N substituting for O in U4Te3O4 (I4/mmm) (25% N) was studied in MS-B86bl, where its density of electronic states g(E) within roughly 0.4 eV on either side of the Fermi level equals 1.675 states/eV per atom, its spin polarization around the Fermi energy equals 97.66 %, its total spin magnetic moment of the cell equals 8.995 μ_B and its highest spin magnetic moment among all atomic sites equals 2.468 μ_B.

Within HSE06+D3, a two-dimensional crystal of HfSnS₄ (P2₁/m, no. 11) (2L) is found to have a calculated Eg^dir of 2.472 eV.

Within HSE, the PdAg₂(001) surface (Pnma, no. 62) (13.6 Å thin film) is found to have a calculated band gap of 0.00 eV.

Within evGW@r2SCAN, silver at the copper position in stannite copper cobalt germanium sulfide (sublattice concentration 1/8) (remark: not the ground state) is found to have a calculated max. energy gap near EF of 1.228 eV and a calculated energy gap between occupied and unoccupied states of 1.228 eV.

The (001) surface of Pd6Au5Al (Immm) (12.4 Å film) was studied in r²SCAN, where its workfunction equals 5.18 eV.

Within r2SCAN+D3(BJ)-ATM, the BaCaSi(010) surface (Pnma, no. 62) (10.0 Å thin film) is found to have an electron affinity of 2.11 eV.

Within r²SCAN, palladium at the aluminum position in A15 triniobium aluminide (sublattice concentration 1/16) is found to have a lattice constant a of 5.183 Å, a mean distance between the dopant and its 12 nearest neighbours of 2.909 Å and a relative change in volume per atom of -0.058 %.

A neutral chlorine vacancy in ZrSHCl (R3m, no. 160) (28-site supercell, all Δμ = 0 relative to the elemental phases) was studied in HSE06+D3(BJ) (remark: doubtful: it includes the strain energy of another functional's geometry), where its E_f equals 4.04 eV.

the SrCuBiSe₃(010) surface (P2₁/m, no. 11) (4.1 Å thin film) was studied in PET-OMat-S+D3(BJ) (machine-learned potential), where its γ_surf equals 0.60 J m⁻².

A neutral germanium antisite on the tin site (next to 3 Ge and 1 Sn) in ordered Sn₀.₅Ge₀.₅ (Cm, no. 8) (36-atom simulation cell, Ge-rich chemical potentials) was studied in r²SCAN, where its E_f equals 0.24 eV.

Within MACE-MPA-0 (machine-learned potential), Sr₄Pb₄S₄TeSe₃ (R3m, no. 160) is found to have a volume of 30.0 Å^3/atom.

Within vdW-DF-cx, the (110) surface of HfIrCoAl (F-43m) (4.3 Å film) is found to have a workfunction of 3.93 eV.

Within MACE-MPA-0 (machine-learned potential), Mg₂RuSn (P6₃/mmc, no. 194) is found to have a C44 of 33.24 GPa, a Poisson's ratio (Hill) of 0.324, a vL (polycrystal) of 4.548 km/s, a S-wave velocity of the polycrystalline material of 2.320 km/s and a Debye temperature from elastic wave velocities of 286.2 K.

SrPbSe₂ (P4/mmm, no. 123) was studied in HISS+SOC, where its calculated Eg^dir equals 0.574 eV and its hole effective mass mh* harmonically averaged over directions equals 0.096 m₀.

Within HSE, the AgCu₃(001) surface (Imma, no. 74) (22.1 Å thin film) (remark: doubtful) is found to have a density of electronic states g(E) within roughly 0.2 eV on either side of the Fermi level of 0.204 states/eV per atom.

La₅Ag₃ (P4/mmm, no. 123) was studied in r²SCAN, where its heat of formation equals -0.18 eV atom⁻¹.

Within r²SCAN, a neutral Cu interstitial in La3Si2N3O4 (I-4m2) (60-atom cell) is found to have a displacement d_max of the most displaced host atom of 0.210 Å.

A (10-10) surface slab of Sc₂Co₃Al (≈9-Å-thick layer with the outermost Co substituted by Ir, indices in the ordered crystal's lattice basis) was studied in HSE (remark: doubtful), where its workfunction equals 3.74 eV.

Within GGA-PBEsol, Cu₄As (I4/m, no. 87) is found to have a lattice constant a of 5.797 Å, a cell length c of 3.661 Å, a ρ_calc of 8.882 g/cm^3, an avg. NN distance rNN of 2.540 Å and a minimum nearest-neighbour distance of 2.536 Å.

Within vdW-DF, the (110) surface of WPt5Cu4 (P4/mmm) (3.9 Å film) (remark: doubtful: it includes the strain energy of another functional's geometry) is found to have a γ_surf of 1.85 J m⁻².

the Mg₂ZnN₂(100) surface (I4/mmm, no. 139) (6.3 Å thin film) was studied in GAM, where its workfunction equals 3.03 eV.

Iridium at the platinum position in PtPdF₅ (C2/c, no. 15) (sublattice concentration 1/4) was studied in HSE12s, where its highest spin magnetic moment among all atomic sites equals 1.370 μ_B.

Within HSE, a neutral gold antisite on the cesium site in CsK₃Au₂Sb₂ (Pm, no. 6) (32-atom host supercell) is found to have a calculated max. energy gap near EF of 1.313 eV and a calculated energy gap between occupied and unoccupied states of 1.313 eV.

Hafnium at the scandium position (site 2 of 3) in YSc₅N₆ (P4/mmm, no. 123) (sublattice concentration 1/20) was studied in GGA-PBEsol (remark: doubtful), where its substitutional energy equals -0.90 eV.